Calculated properties

## TaV4Ga3 in Immm
DFT-PBEsol results
V/N: 14.1 Å^3/atom

## Ti2Rh6B in Fm-3m, zirconium-on-titanium substitution, 1/8 substitution
DFT (r2SCAN) results
energy of substitution: -0.59 eV

## Ge in P4_2/mnm, (101)-oriented surface, 9.7-Å-thick slab passivated with hydrogen
DFT (LDA) results
remark: doubtful: it includes the strain energy of another functional's geometry
surface energy referenced to the bulk and molecular H2: 0.165 J/m2

## Ti4Cu3O12 in Im-3, neutral missing copper atom, supercell of 38 atoms
PBEsol+DMFT results
max. long-lived d moment (PM state): 0.030 μ_B
largest unscreened (instantaneous) d-shell local moment: 0.815 μ_B